First-principles data

According to EAM (force field), Zr2Co2NiPd (space group C2/m) has a volume per atom of 15 Å³ per atom.
According to DFT (LDA), KNa2BiBr6 (space group R3, rhombohedral) has an elastic stiffness constant C13 of 17.15 GPa, an elastic stiffness constant C33 of 25.44 GPa, an elastic stiffness constant C44 of 6.81 GPa, a Poisson's ratio (Voigt–Reuss–Hill average) of 0.391, a polycrystalline longitudinal sound velocity of 2.556 km/s and a transverse wave speed c_T in a polycrystalline solid of 1.080 km/s.
At the r2SCAN+rVV10 level, NbVCo10 (space group C2/m) (remark: doubtful: it includes the strain energy of another functional's geometry) shows a ΔE_mix vs. Cmmm VCo5 and Cmmm NbCo5 of 10.24 meV atom⁻¹.
At the r2SCAN+D4 level, CsNaPH (space group P3m1) (at 3 GPa) shows a calculated E_gap of 1.8 eV.
At the r2SCAN+SOC level, LaAg2Ga2 (space group I4/mmm) shows a DOS near E_F (about ±0.2 eV) of 0.499 states/eV per atom.
According to DFT (PBEsol), LuTeCl (space group P4/nmm, tetragonal) has a G_VRH of 35.16 GPa, a Hill-averaged Young's modulus of 90.71 GPa, an elastic stiffness constant C11 of 102.8 GPa, an elastic stiffness constant C12 of 67.51 GPa and an elastic stiffness constant C13 of 41.40 GPa.
At the DFT (PBEsol) level, Ta2Nb2VN5 (space group P-6m2) (remark: without LO-TO splitting) shows a top zone-centre optical mode of 635 cm^-1.
At the SevenNet-0 (machine-learned potential) level, Mg4Cd2TeSe5 (space group P1, triclinic) shows a transverse wave speed c_T in a polycrystalline solid of 1.949 km/s and a Θ_D (elastic) of 212.2 K.
At the HISS level, Mg2Y6Ga3Si (space group I4mm, tetragonal) (-2.4% (001) biaxial strain, out-of-plane dimension fixed) shows a calculated E_gap of 0.0 eV.
According to evGW0@PBEsol, Ga4BAs3Sb2 (space group Cm, monoclinic) has a calculated minimum direct energy gap of 1.123 eV.
According to PET-OMat-S (machine-learned potential), Sc6Co3In2Ga (space group Cmmm, orthorhombic) has a volume per atom of 18 Å³ per atom.
At the hybrid DFT (HSE06) level, NaBiTi2O6 (space group P4mm) shows a ΔH_f of -2.5 eV atom⁻¹.